Calculated properties

Compound	System	Functional	Remark	Total electron-impact ionization cross section at 200 eV [Å²]	Total electron-impact ionization cross section at 500 eV [Å²]	Total electron-impact ionization cross section at 1000 eV [Å²]
gaseous Al(O2CH)3	name: tris(formato)aluminium	binary-encounter-Bethe (BEB) theory on G0W0 levels//ωB97X-D3(BJ)	not checked against measurements	14.4	9.02	5.61
gaseous SbF3	name: antimony trifluoride	binary-encounter-Bethe (BEB) theory on G0W0 levels//ωB97X-D3(BJ)	not checked against measurements	6.24	4.03	2.54
gaseous SiF3Cl	name: chlorotrifluorosilane	binary-encounter-Bethe (BEB) theory on G0W0 levels//ωB97X-D3(BJ)	not checked against measurements	7.30	4.64	2.91